orthorhombic hafnium(IV) oxide in Pca21, Hf-site Ta complexed with a H interstitial defect | PBE0 (remark: some electrons of Ta_Hf–H_i(-6) may be the host's own; Ta_Hf–H_i(-6) may not be converged; some electrons of Ta_Hf(-5) may be the host's own; Ta_Hf(-5) may not be converged) | binding energy of the complex (Ta_Hf⁵⁻ + H_i⁻ -> (Ta_Hf-H_i)⁶⁻, positive = bound) 0.10 eV